We ran ωB97M-V//ωB97X-D3(BJ) on electron-impact ion-pair formation from gas-phase GeF2Br giving GeF2⁺ and Br⁻ (remark: not checked against measurements) and found that its thermochemical threshold at 0 K is 9.25 eV.